Simulation summary

At the RPBE level, ordered CuS0.875Se0.125 (space group P3m1) shows a density of states within about 0.4 eV of the Fermi level of 0.726 states/eV per atom.

At the PBEsol level, Ni7PdGe4Si4 (space group Pm) shows a density of states within about 0.4 eV of the Fermi level of 0.315 states/eV per atom.